DFT results

5-cation-layer unsupported (101) slab of polar Pmn2_1 HfO2, indexed using lattice constants 3.4 × 5.1 × 3.8 Å, uncoated, each face named for its polarity prior to relaxation | one-shot HSE06 on r2SCAN+rVV10 orbitals and geometries (remark: not checked against measurements) | E_rel of the parent crystal (reference: bulk monoclinic P21/c): 136.2 meV per cation
free-standing (100) slab of tetragonal (P42/nmc) ZrO2 with 8 cation layers, orientation given for a 3.6 × 3.6 × 5.2 Å bulk cell, each surface carrying 3 adsorbed HF per 37 Å² | PBEsol on r2SCAN+rVV10 geometries (remark: not checked against measurements) | E_rel of the parent crystal (reference: bulk monoclinic P21/c): 78.7 meV per cation